First-principles data

W(C6H6)2(g) + 2/3 Si3H8(g) → WSi2(s) + 2 C6H6(g) + 8/3 H2(g) by CCSD(T) with measured sublimation enthalpies and rev-vdW-DF2's formation energy of the solid → ΔHr at 298 K -3.94 eV
reaction of MoF6(g) with 3/2 Si2H6(g) to give Mo(s), 3 SiF2(g) and 9/2 H2(g) by CCSD(T) with measured sublimation enthalpies → ΔHr at 298 K -4.55 eV
the reaction Mo(C6H6)2(g) + 2 SiH3CH3(g) → MoSi2(s) + 2 C6H6(g) + C2H4(g) + 4 H2(g) by ωB97M-V with measured sublimation enthalpies and rev-vdW-DF2's formation energy of the solid (remark: this method missed its lab check) → ΔHr at 298 K -2.06 eV
W(s) formation from WF6(g) and 3 CH3CH2OH(g) with 3 CH3CHO(g) and 6 HF(g) as by-products by ωB97M(2) with measured sublimation enthalpies (remark: the same calculation in ωB97M-V missed its lab check) → ΔHr at 298 K 4.43 eV
reaction Cu(P(CH3)3)Cp(g) + 1/2 CH3CH2OH(g) → Cu(s) + CpH(g) + P(CH3)3(g) + 1/2 CH3CHO(g) by CCSD(T) with measured sublimation enthalpies → ΔHr at 298 K 0.63 eV
the reaction NbH3Cp2(g) + 13/3 SiH2I2(g) → NbSi2(s) + cyclo[CH(SiH3)CHCHCHCH](g) + 5/3 CH3CCH(g) + 4/3 SiI2(g) + 1/2 H2(g) + 6 HI(g) by CCSD(T) with measured sublimation enthalpies and rev-vdW-DF2's formation energy of the solid → ΔHr at 298 K 6.55 eV
the reaction Sc(Me-amd)Cp2(g) + 3/2 SiCl4(g) → ScSi(s) + 1/2 SiCl2(g) + 7 C2H2(g) + N2(g) + 5 HCl(g), Me-amd: N,N'-dimethylacetamidinate by ωB97M-V with measured sublimation enthalpies and rev-vdW-DF2's formation energy of the solid (remark: this method missed its lab check) → ΔHr at 298 K 21.58 eV
NiCl2(gas) + HCOOH(gas) → Ni(solid) + CO2(gas) + 2 HCl(gas) by ωB97M-V with measured sublimation enthalpies (remark: this method missed its lab check) → ΔHr at 298 K -1.32 eV
the reaction TiCpCl3(g) + 2 SiH3CH3(g) → TiSi2(s) + CpH(g) + 2 CH4(g) + 3 HCl(g) by ωB97M-V with measured sublimation enthalpies and rev-vdW-DF2's formation energy of the solid (remark: this method missed its lab check) → ΔHr at 298 K 1.59 eV
reaction Ru(C6H6)(chd)(g) + 8 H2(g) → Ru(s) + C6H6(g) + 6 CH4(g), chd: 1,3-cyclohexadiene by ωB97M-V with measured sublimation enthalpies (remark: this method missed its lab check) → ΔHr at 298 K -7.24 eV
reaction 5 Ti(CH3)2Cp2(g) + 13 SiH4(g) → Ti5Si3(s) + 10 cyclo[CH(SiH3)CHCHCHCH](g) + 5 C2H4(g) + 16 H2(g) by CCSD(T) with measured sublimation enthalpies and rev-vdW-DF2's formation energy of the solid → ΔHr at 298 K 7.22 eV
the reaction Ni(iPr-amd)2(g) + 2 SiH3CH3(g) → NiSi2(s) + 7 C2H2(g) + 4 HCN(g) + 14 H2(g), iPr-amd: N,N'-diisopropylacetamidinate by ωB97M(2) with measured sublimation enthalpies and rev-vdW-DF2's formation energy of the solid (remark: the same calculation in ωB97M-V missed its lab check) → ΔHr at 298 K 23.79 eV
reaction 1/2 Co2(CO)8(g) + 4 H2O2(g) → Co(s) + 4 CO2(g) + 4 H2O(g) by ωB97M(2) with measured sublimation enthalpies (remark: the same calculation in ωB97M-V missed its lab check) → ΔHr at 298 K -11.99 eV
reaction Ru(acac)2(CO)2(g) + 11/6 SiH3Cl(g) → RuSi(s) + 1/6 SiHCl3(g) + 2 CH3CHO(g) + 4/3 CH3CCH(g) + 2/3 SiCl2(g) + 4 CO(g) + 3 H2(g), acac: acetylacetonate by ωB97M-V with measured sublimation enthalpies and rev-vdW-DF2's formation energy of the solid (remark: this method missed its lab check) → ΔHr at 298 K 5.23 eV
the reaction TiI4(g) + SiCl4(g) + 4 H2(g) → TiSi(s) + 4 HCl(g) + 4 HI(g) by ωB97M(2) with measured sublimation enthalpies and rev-vdW-DF2's formation energy of the solid (remark: the same calculation in ωB97M-V missed its lab check) → ΔHr at 298 K 5.55 eV
reaction 2 Ni(CH2CHCH2)2(g) + 3 Al(CH3)3(g) → Ni2Al3(s) + 4 CH3CHCH2(g) + 13/4 C2H4(g) + 5/2 CH4(g) by ωB97M(2) with measured sublimation enthalpies and rev-vdW-DF2's formation energy of the solid (remark: the same calculation in ωB97M-V missed its lab check) → ΔHr at 298 K -2.17 eV
reaction Sc(Me-amd)Cp2(g) + 4 Al(CH3)3(g) → Al3Sc(s) + AlCp(g) + 19/2 C2H4(g) + 2 HCN(g) + 5 H2(g), Me-amd: N,N'-dimethylacetamidinate by ωB97M(2) with measured sublimation enthalpies and rev-vdW-DF2's formation energy of the solid (remark: the same calculation in ωB97M-V missed its lab check) → ΔHr at 298 K 12.51 eV
the reaction Co(iPr-dad)2(g) + Si2Cl6(g) + H2(g) → CoSi2(s) + 6 C2H4(g) + 4 HCN(g) + 6 HCl(g), iPr-dad: 1,4-diisopropyl-1,4-diazabutadiene by ωB97M(2) with measured sublimation enthalpies and rev-vdW-DF2's formation energy of the solid (remark: the same calculation in ωB97M-V missed its lab check) → ΔHr at 298 K 12.00 eV
gas–solid reaction 5 Mo[N(CH3)2]4(g) + 3 SiH3CH3(g) ⟶ Mo5Si3(s) + 20 CH3NCH2(g) + 13 H2(g) + 3 CH4(g) by ωB97M(2) with measured sublimation enthalpies and rev-vdW-DF2's formation energy of the solid (remark: the same calculation in ωB97M-V missed its lab check) → ΔHr at 298 K 7.43 eV
reaction Rh(acac)(cod)(g) → Rh(s) + cod(g) + 4/5 Hacac(g) + 3/10 C2H2(g) + 2/5 CO(g), Hacac: acetylacetone (enol), acac: acetylacetonate, cod: 1,5-cyclooctadiene by CCSD(T) with measured sublimation enthalpies → ΔHr at 298 K 0.99 eV